At the DFT-LDA level, In3S4 (C2/m) shows a calculated electronic band gap of 0.00 eV.
According to mTASK, Co3Ir3Ta2 (P-6m2) has a DOS near EF (about ±0.2 eV) of 0.650 states/eV per atom.
At the DFT (PBEsol) level, BiInCs2Br6 (Fm-3m) ((001) plane strained biaxially by +2%) shows an atomic volume of 41.0 Å³/atom.
According to r2SCAN meta-GGA, Rb2AgBiBr6 (Fm-3m) has a calculated minimum direct band gap of 2.693 eV.
At the DFT (PBEsol) level, Ti2Br5Cl (Amm2) (remark: doubtful: the gap is so narrow that the bands may be crossed or inverted) shows a calculated electronic band gap of 0.14 eV.
According to r2SCAN meta-GGA, GaZnCd4N2 (P-6m2) has an E_form of 0.46 eV per atom.
According to HSE06 hybrid DFT, caesium fluoride (CsF) (Fm-3m) (at the lattice parameters of TlF) has a calculated minimum direct band gap of 6.981 eV.
According to optB88-vdW, B2 RhGa (Pm-3m) has a bulk elastic modulus of 163 GPa.
At the PET-OMat-S (machine-learned potential) level, RhKSe2 (R-3m) shows a C44 of 25.21 GPa, a Hill-averaged Poisson ratio of 0.263, a longitudinal wave velocity of the polycrystalline aggregate of 4.075 km s⁻¹, a transverse wave speed cT in a polycrystalline solid of 2.312 km s⁻¹ and a θD^el of 267.6 K.
According to r2SCAN+rVV10, AuNaTe2 (C2/m) has a DOS near EF (about ±0.2 eV) of 0.161 states/eV per atom and an average band velocity magnitude at EF of 8.469 10⁵ m/s.
According to r2SCAN+rVV10, TiW2O6 (P-6m2) has an atomic volume of 11.6 Å³/atom.
According to DFT (PBEsol), InLa2Te (R-3m) has a bulk elastic modulus of 52 GPa.
At the r2SCAN+D3(BJ) level, W3S2Se2Te2 (P3m1) (at p = 0.5 GPa) shows a mh* (harmonic average over directions) of 0.956 m0.
According to DD-RSH-CAM, C6H2F4O2 (P21/c) ((010) plane strained biaxially by +1%) has a calculated electronic band gap of 6.59 eV.
According to LDA+U, BiYO4 (I41/amd) (remark: without LO-TO splitting) has a highest Γ-point phonon frequency of 681 cm-1.
According to PET-OMat-S (machine-learned potential), GeSi4C (Imm2) (+2.4% uniaxial deformation along [010]) has an atomic volume of 17.4 Å³/atom.